NiPd3Se8 [C2/m] by r2SCAN+rVV10 -> density of states at the Fermi level 0.40 per eV per atom
Cu5Ga2S7 [C2, monoclinic] by r2SCAN meta-GGA -> density of states at the Fermi level 0.59 per eV per atom
La3MgP2N6 [P-3m1, trigonal] by r2SCAN meta-GGA -> density of states at the Fermi level 0.21 per eV per atom
Cu2PdGeSe4 [I-42m, tetragonal] by r2SCAN meta-GGA -> density of states at the Fermi level 0.58 per eV per atom
La3PtAg [C2/m] by r2SCAN meta-GGA -> density of states at the Fermi level 0.79 per eV per atom
V3AuC2 [P63/mmc, hexagonal] by r2SCAN meta-GGA -> density of states at the Fermi level 0.82 per eV per atom
TiCo2Pt [P4/mmm, tetragonal] by r2SCAN meta-GGA -> density of states at the Fermi level 0.56 per eV per atom
K2IrOs3O12 [C2, monoclinic] by r2SCAN meta-GGA -> density of states at the Fermi level 0.33 per eV per atom
CaRh4Si3 [P4/mmm] by r2SCAN meta-GGA -> density of states at the Fermi level 0.34 per eV per atom
Hf3PN6 [Cmc21, orthorhombic] by r2SCAN meta-GGA -> density of states at the Fermi level 0.086 per eV per atom
CaMg14Zr [P4/mmm] by r2SCAN meta-GGA -> density of states at the Fermi level 0.49 per eV per atom
Co3InSn5 [C2/m] by r2SCAN meta-GGA -> density of states at the Fermi level 0.15 per eV per atom
Mg6Pd3Ag [P21/m, monoclinic] by r2SCAN meta-GGA -> density of states at the Fermi level 0.32 per eV per atom
Mg3In12Sn [P4/mmm, tetragonal] by r2SCAN meta-GGA -> density of states at the Fermi level 0.40 per eV per atom
Sr8Pd2Au [C2/m, monoclinic] by r2SCAN meta-GGA -> density of states at the Fermi level 0.64 per eV per atom
Y4CuGa [C2/c, monoclinic] by r2SCAN meta-GGA -> density of states at the Fermi level 0.76 per eV per atom
Sc5In2Si [I4/mcm, tetragonal] by r2SCAN meta-GGA -> density of states at the Fermi level 0.86 per eV per atom
NiRh14Ir [Amm2] by r2SCAN meta-GGA -> density of states at the Fermi level 1.24 per eV per atom
MgNiIr2 [Cm, monoclinic] by r2SCAN meta-GGA -> density of states at the Fermi level 0.60 per eV per atom
LaPdCuGe2 [I-4m2] by r2SCAN meta-GGA -> density of states at the Fermi level 0.36 per eV per atom
Y3Os4Ge13 [Pm-3n, cubic] by r2SCAN meta-GGA -> density of states at the Fermi level 0.32 per eV per atom
Ba2Pd6AgGe [C2/m, monoclinic] by r2SCAN meta-GGA -> density of states at the Fermi level 0.34 per eV per atom
LaRhZn [Pnma, orthorhombic] by r2SCAN meta-GGA -> density of states at the Fermi level 0.52 per eV per atom
Sr2ScPd3As4 [P-4m2, tetragonal] by r2SCAN meta-GGA -> density of states at the Fermi level 0.38 per eV per atom
Ba2Pd6ZnAs [C2/m, monoclinic] by r2SCAN meta-GGA -> density of states at the Fermi level 0.39 per eV per atom
BaAg2BiAs [P4/nmm, tetragonal] by r2SCAN+rVV10 -> density of states at the Fermi level 0.25 per eV per atom
Ca2MgAu9Zn2 [C222] by r2SCAN meta-GGA -> density of states at the Fermi level 0.24 per eV per atom
TiPt [Pnma, orthorhombic] by r2SCAN meta-GGA -> density of states at the Fermi level 0.56 per eV per atom
Mg6PdAg5 [P2/m, monoclinic] by r2SCAN meta-GGA -> density of states at the Fermi level 0.29 per eV per atom
EuZnSi [P63/mmc] by r2SCAN meta-GGA -> density of states at the Fermi level 0.65 per eV per atom
Ti3Ni2Ru [P4/mmm, tetragonal] by r2SCAN meta-GGA -> density of states at the Fermi level 0.84 per eV per atom
MgIrSi [Pnma, orthorhombic] by r2SCAN meta-GGA -> density of states at the Fermi level 0.35 per eV per atom